Calculated properties

* CeCo4Cu3O12 in Im-3: r2SCAN+U modulus of elasticity in shear 113 GPa, Young's modulus E 290 GPa
* CCuSc in F-43m: DFT (r2SCAN) modulus of elasticity in shear 70 GPa, Young's modulus E 183 GPa
* Ni2SnZr2 in P4/mbm, NM calculation: DFT (r2SCAN) modulus of elasticity in shear 67 GPa, Young's modulus E 174 GPa
* Li2MgGeO4 in I-4m2: DFT (r2SCAN) modulus of elasticity in shear 103 GPa, Young's modulus E 246 GPa
* cubic F3MgNa: DFT (r2SCAN) modulus of elasticity in shear 48.4 GPa, Young's modulus E 121 GPa; vs experimental value: F3MgNa (perovskite, Pnma): shear modulus = 46.7 GPa (298 K, Voigt-Reuss-Hill average)
* AlBe4PS4 in I-4: DFT (r2SCAN) modulus of elasticity in shear 61.1 GPa, Young's modulus E 149 GPa
* Tl2Hg3S4 in C2: r2SCAN+rVV10 modulus of elasticity in shear 5 GPa, Young's modulus E 14 GPa
* O6SrV2 in C2/m: r2SCAN+rVV10 modulus of elasticity in shear 26 GPa, Young's modulus E 65 GPa
* Tl2Ag2TeS in P21/m: r2SCAN+rVV10 modulus of elasticity in shear 13 GPa, Young's modulus E 36 GPa
* CuMn2F6 in Pca21: r2SCAN+U modulus of elasticity in shear 35 GPa, Young's modulus E 94 GPa
* S2Se9Y6 in Pm: DFT (r2SCAN) modulus of elasticity in shear 40 GPa, Young's modulus E 101 GPa
* Nd4O4Se3 in Amm2: r2SCAN+rVV10 modulus of elasticity in shear 33 GPa, Young's modulus E 89 GPa
* B4Si2Zr3 in Immm: DFT (PBE) modulus of elasticity in shear 130 GPa, Young's modulus E 313 GPa
* Fe2HfP2 in Pnma: DFT (r2SCAN) modulus of elasticity in shear 147 GPa, Young's modulus E 362 GPa
* PdScSi in P-62m: DFT (r2SCAN) modulus of elasticity in shear 72 GPa, Young's modulus E 185 GPa
* LiOs2Ir2 in P63/mmc: DFT (r2SCAN) modulus of elasticity in shear 131 GPa, Young's modulus E 329 GPa
* CaNiRhP2 in I4/mmm: DFT (r2SCAN) modulus of elasticity in shear 73 GPa, Young's modulus E 188 GPa
* Sr2AgSb in Fm-3m: r2SCAN+rVV10 modulus of elasticity in shear 25 GPa, Young's modulus E 62 GPa
* NaNO2 in Imm2: DFT (r2SCAN) modulus of elasticity in shear 12.9 GPa, Young's modulus E 34 GPa
* BeNiMnO4 in Pnma: r2SCAN+U modulus of elasticity in shear 128 GPa, Young's modulus E 320 GPa
* filled skutterudite As12Fe4La in Im-3: DFT (r2SCAN) modulus of elasticity in shear 99 GPa, Young's modulus E 235 GPa
* Ca4OP2 in I4/mmm: r2SCAN+rVV10 modulus of elasticity in shear 50 GPa, Young's modulus E 120 GPa
* Ni9Ta2Zr in I4/mmm: DFT (r2SCAN) modulus of elasticity in shear 93 GPa, Young's modulus E 245 GPa
* Cl2La3Si in Immm, NM calculation: DFT (r2SCAN) modulus of elasticity in shear 21.8 GPa, Young's modulus E 57.8 GPa